TaNb14Sb in P4/mmm, neutral Nb vacancy (site 1 of 5), 32-atom cell by OFR2 => electronic DOS in a window of about ±0.4 eV centered on the Fermi energy 1.135 states/eV per atom
RhIr9Nb2 in P4/mmm, tetragonal, Au_Ir defect (site 2 of 4), with 5.56% gold by r2SCAN meta-GGA => electronic DOS in a window of about ±0.4 eV centered on the Fermi energy 0.783 states/eV per atom
ZrTiSnS6, sheet by r2SCAN meta-GGA => lattice constant a 6.254 Å, thickness t measured between outermost atomic centres 2.865 Å
V2WMoSi8 in P2/m, Nb substituting for V (site 2 of 2), 1 in 4 by HSE12s+SOC => electronic DOS in a window of about ±0.4 eV centered on the Fermi energy 0.257 states/eV per atom
TaCsP2O8 in C2/m, monoclinic, F_O defect (site 2 of 3), 1 out of 24 by HISS => calculated largest spacing between adjacent energy levels near the Fermi level 5.070 eV, calculated E_LUMO − E_HOMO 0.234 eV, net spin magnetisation per cell 1 Bohr magnetons, maximum spin magnetic moment on a single atom 0.241 Bohr magnetons
MoV4Zr in F-43m, cubic, Ta_V defect, 1 out of 16 by HISS => electronic DOS in a window of about ±0.4 eV centered on the Fermi energy 0.812 states/eV per atom
KSbF6 in Fm-3m, cubic, (001) slab, t_film = 4.5 Å by DFT (PBEsol) => electron affinity (EA) 3.9 eV
BiInO3 in R3c, Ti substituting for Bi, 1 in 8 by PET-OMat-S (machine-learned potential) => substitutional energy -3.4 eV
PtIrFeV in Pmmm, orthorhombic, Ru_Fe defect, 1 out of 8 by DFT (PBEsol) (remark: doubtful) => substitutional energy 0.2 eV
Ba2SrAu6 in P-31m, neutral O interstitial, 27-atom cell by DFT (PBEsol) (remark: doubtful: the average over energy may be far from the value at the Fermi level itself, and can even change the other way) => electronic DOS in a window of about ±0.4 eV centered on the Fermi energy 0.292 states/eV per atom
SrAl4O7 in C2/c, Mo substituting for Sr, 1 in 4 by r²SCAN+rVV10 => calculated largest spacing between adjacent energy levels near the Fermi level 2.320 eV, calculated E_LUMO − E_HOMO 2.320 eV [experimental value: SrAl4O7 (C2/c): optical gap = 5.11 eV (powder, doped with 15% Dy3+, combustion synthesis, UV absorption)]
Al2ZnO4 spinel, vanadium-for-Al substitution, 1 out of 8 by DFT (PBEsol) => net spin magnetisation per cell 2 Bohr magnetons, maximum spin magnetic moment on a single atom 1.585 Bohr magnetons
Ga5Cu6Sc3 in C2/m, monoclinic, neutral V_Cu defect (next to 5 Cu, 4 Ga and 2 Sc), supercell size: 28 atoms by HSE06 hybrid DFT => electronic DOS in a window of about ±0.4 eV centered on the Fermi energy 0.389 states/eV per atom
Ag8Li3 in C2/m, monoclinic by r2SCAN meta-GGA => electronic DOS in a window of about ±0.4 eV centered on the Fermi energy 0.266 states/eV per atom
CuNdSi in P63/mmc, hexagonal by HSE06 hybrid DFT => calculated bandgap energy 0.0 eV
Au6Pd2Hf in C2/m, monoclinic, (001) slab, t_film = 12.3 Å by MACE-MPA-0 (machine-learned potential) => surface energy σ 0.9 J/m2
V2MgO6 in C2/c, monoclinic, (001) slab, t_film = 8.1 Å by OFR2 => electron affinity (EA) 5.2 eV
Ag2Au in I4/mmm, tetragonal, Pt_Ag defect, 1 out of 18 by DFT-LDA (remark: doubtful: it includes the strain energy of another functional's geometry) => substitutional energy -0.1 eV
Cr3Ta13 in Amm2, orthorhombic, neutral V_Ta defect (site 3 of 7), supercell size: 32 atoms by r²SCAN+SOC => electronic DOS in a window of about ±0.4 eV centered on the Fermi energy 1.118 states/eV per atom
Ni2Fe3Mn in C2/m, monoclinic by DFT (PBEsol) (remark: doubtful) => shortest interatomic contact 2.429 Å
Hg2Cd2STe3 in R3m, rhombohedral by DFT (PBEsol) => bulk modulus K 44 GPa
Zn3SSe2 in I-4m2, (100) surface, 3.9 Å film by HSE06 hybrid DFT => calculated bandgap energy 3.5 eV
AgPdCa4 in P4/mmm, tetragonal, neutral Ag_Pd defect, supercell size: 24 atoms by DFT-LDA => electronic DOS in a window of about ±0.4 eV centered on the Fermi energy 0.613 states/eV per atom
Nb2Te3 in C2/m, monoclinic, (100) slab, t_film = 18.6 Å by DFT-LDA => calculated bandgap energy 0.0 eV
Nb3ReSe8 in Cm, sheet, 2 layers by DFT (PBEsol) => electronic DOS in a window of about ±0.2 eV centered on the Fermi energy 0.556 states/eV per atom, maximum spin magnetic moment on a single atom 0.000 Bohr magnetons
GaIn2Te3 in C2/m, monoclinic by DFT (PBEsol) => V/N 27 A^3/atom
Sc2C3N6 in C2/m, monoclinic, neutral O_i defect, supercell size: 33 atoms by DFT (PBEsol) => calculated largest spacing between adjacent energy levels near the Fermi level 1.882 eV, calculated E_LUMO − E_HOMO 1.882 eV
PdSbF6 in Fm-3m, cubic, neutral V_Sb defect, supercell size: 32 atoms by DFT (PBEsol) => electronic DOS in a window of about ±0.4 eV centered on the Fermi energy 0.773 states/eV per atom
GeTe2 in I-42d, tetragonal, In_Ge defect, with 10% indium by DFT (PBEsol) => lattice constant a 5.765 Å, c 11.35 Å, avg. dopant–NN distance (4 neighbors) 2.812 Å, atomic volume change ΔΩ/Ω0 -1.272 %
SnIn4Mg4 in I4/mmm, tetragonal by HSEsol => calculated bandgap energy 0.0 eV
Mo3WSe4Te4 in Cm, monoclinic by r²SCAN+D3(BJ)-ATM (remark: doubtful) => CBM effective mass 0.61 m_0
Ga3Sc5 in C2/m, monoclinic by r2SCAN meta-GGA => electronic DOS in a window of about ±0.4 eV centered on the Fermi energy 0.802 states/eV per atom